Calculated properties

crystal; symmetry; system; theory; remark; E_surf [J m⁻²]
(11-20)-oriented hexagonal NaPO3NH3 surface; P63, #173; -; r2SCAN; -; 0.59
(101)-oriented tetragonal Ga2CuAsTe2 surface; I-4m2, #119; -; r2SCAN+rVV10; may be polar; 0.68
AgCdSb; F-43m; (331) surface; r2SCAN; -; 0.54
(210)-oriented tetragonal Fe4PrB4 surface; P42/n, #86; -; r2SCAN; -; 2.11
AgZn2InS4; I-42m; (101) surface; r2SCAN+rVV10; -; 0.66
(10-10)-oriented hexagonal Eu3Ge5 surface; P-62m, #189; -; r2SCAN; -; 0.75
Y3Fe2Ga3O12; Ia-3d; (100) surface; r2SCAN+U; -; 1.78
MgGaAlSe4; I-4; (211) surface; r2SCAN; -; 0.57